1. Fe7Ni2 in P-3m1: DFT (PBEsol) unit-cell parameter a 3.982 Å, unit cell dimension c 7.286 Å
2. RhCu₅(110) slab in P4/mmm, 11.0 Å film: HISS work function Φ 4.6 eV
3. MgVRuCo in F4̄3m: v2-sregTM (remark: doubtful: the average over energy may be far from the value at the Fermi level itself, and can even change the other way) density of electronic states g(E) within roughly 0.4 eV on either side of the Fermi level 0.482 states/eV per atom
4. double perovskite LiLa₂ReO₆(010) slab, 5.7 Å film: DFT (PBEsol) ionisation energy 4.9 eV
5. La₃In₂Ge in P3̄m1: PET-MAD-S 1.6 (machine-learned potential) C44 14.20 GPa, ν_H 0.394, aggregate compressional wave velocity V_P 3.213 km/s, aggregate shear-wave velocity V_S 1.342 km/s, θ_D^el 147.4 K
6. Mg₂HgZnTe₄ in P3m1: DFT (PBEsol) m_e* 0.07 m_0
7. Co3CuNi4 in P2/m: SevenNet-l3i5 (machine-learned potential) Voigt–Reuss–Hill shear modulus 88.91 GPa, E_Hill 233.7 GPa, frequency of the highest optical mode at Γ in the computed cell 290.6 cm-1, alloy formation enthalpy from the P2/m parent compounds Co₃Ni₅ and Co₃Cu₅ 3.109 meV per atom, ν_H 0.314, aggregate compressional wave velocity V_P 6.025 km/s
8. LaY₂Pd₉ in P4/mmm, neutral nitrogen interstitial (Nᵢ), 24-atom cell, from the pure elements: DFT (PBEsol) formation enthalpy 1.3 eV
9. Y5Bi4S in I4/m: r2SCAN+SOC (remark: doubtful: it includes the strain energy of another functional's geometry) formation energy per atom -1.3 eV atom⁻¹
10. In₃Ga₄Sb₇ in P1, neutral gallium vacancy defect (v_Ga) (site 1 of 4), 28-atom cell, from the pure elements: DFT (PBEsol) formation enthalpy 1.9 eV
11. CoCuAl(100) slab in P2₁/m, 15.4 Å film: HSE06 hybrid DFT density of electronic states g(E) within roughly 0.2 eV on either side of the Fermi level 0.274 states/eV per atom, spin polarization around the Fermi energy -11.55 %, maximum site-projected spin moment 1.956 Bohr magnetons
12. ZrMnZn4 in F-43m: PET-OMat-S (machine-learned potential) mean atomic volume 15 Å3/atom
13. SnTiNb2S8 in C2, Bi substituting for Sn, 1 in 4: r2SCAN+D3(BJ) density of electronic states g(E) within roughly 0.4 eV on either side of the Fermi level 0.429 states/eV per atom
14. Ta₂Nb₅(110) slab in I4/mmm, 6.9 Å film: DFT (PBEsol) calculated electronic band gap 0.0 eV
15. Ti₃Pt₂NiSi₃(010) slab in Imm2, 12.2 Å film: r2SCAN+rVV10 calculated smallest direct gap 0.346 eV
16. TiTaC2 in P4mm: r2SCAN meta-GGA unit-cell parameter a 3.116 Å, unit cell dimension c 13.18 Å